Computed values

An O atom (neighbours Zn at 1.87 Å (which has 4 O), In at 2.03 Å (4 O), In at 2.08 Å (5 O)) in low-density a-InGaZnO₄ (ρ = 5.53 g/cm³) (pristine structure from quench run 6, 1 eV line broadening, absolute energy scale set by the measured peak of ZnO) was studied in LAK with a full core hole on r2SCAN geometries (remark: such values missed their lab check; a learned potential made the glass), where its O K-edge XANES peak energy (peak 5 of 5) equals 543.7 eV.
Within LAK with a full core hole on r2SCAN geometries, an O atom (neighbours Ga at 1.85 Å (which has 5 O), Ga at 1.91 Å (6 O), In at 2.07 Å (6 O)) in amorphous oxide of In and Ga in the atomic ratio 1:2 (pristine structure from quench run 1, 1 eV line broadening, absolute energy scale set by the measured peak of ZnO) (remark: such values missed their lab check; a learned potential made the glass) is found to have an O K-edge XANES peak energy (peak 5 of 5) of 544.9 eV.
An O atom (neighbours Ga at 1.77 Å (which has 4 O), Ga at 1.82 Å (3 O); 2.96 Å from the defect) at an O vacancy (charge 0; the missing O was bonded to 3 Ga; nearest metals Ga at 1.5 Å, Ga at 1.5 Å, Ga at 3.4 Å, Ga at 3.7 Å and Ga at 3.7 Å) in amorphous oxide of In and Ga in the atomic ratio 1:5 (1 eV broadening, energies calibrated against the measured ZnO peak) was studied in r2SCAN with half a core hole (remark: such values missed their lab check; a learned potential made the glass; includes a lasting rearrangement of the glass), where its O K-edge XANES peak energy (peak 5 of 5) equals 546.3 eV.
Within r2SCAN with a full core hole, an O atom (neighbours Ga at 1.87 Å (which has 4 O), Zn at 2.13 Å (5 O), Ga at 2.19 Å (5 O), In at 2.26 Å (6 O); 2.6 Å from the defect) at an O vacancy (charge +2; the missing O was bonded to 1 In and 2 Ga; nearest metals In at 2.2 Å, Ga at 2.4 Å, Ga at 2.8 Å, Ga at 2.9 Å and Zn at 3.0 Å) in In-Ga-Zn oxide (amorphous, 1:3:2 metal atomic ratio) (1 eV broadening, energies calibrated against the measured ZnO peak) (remark: such values missed their lab check; a learned potential made the glass) is found to have an O K-edge XANES peak energy (peak 5 of 5) of 546.4 eV.
Within r2SCAN with a full core hole, an O atom (neighbours Ga at 1.92 Å (which has 5 O), In at 2.04 Å (5 O), In at 2.13 Å (5 O)) in amorphous In-Ga oxide (In:Ga = 2:1) (defect-free, quenched sample 3, 1 eV broadening, energy scale calibrated to ZnO's measured peak) (remark: such values missed their lab check; a learned potential made the glass) is found to have an O K-edge XANES peak energy (peak 5 of 5) of 544.9 eV.
Within LAK with a full core hole on r2SCAN geometries, an O atom (neighbours Ga at 1.91 Å (which has 4 O), Ga at 2.06 Å (5 O), In at 2.24 Å (6 O), In at 2.30 Å (5 O); 2.44 Å from the defect) at an O vacancy (charge 0; the missing O was bonded to 2 In and 1 Ga; nearest metals In at 1.9 Å, In at 2.1 Å, Ga at 2.1 Å, In at 3.4 Å and In at 3.5 Å) in amorphous oxide of In and Ga in the atomic ratio 3:1 (1 eV broadening, energies calibrated against the measured ZnO peak) (remark: such values missed their lab check; a learned potential made the glass; it may ionize in a larger cell) is found to have an O K-edge XANES peak energy (peak 5 of 5) of 546.4 eV.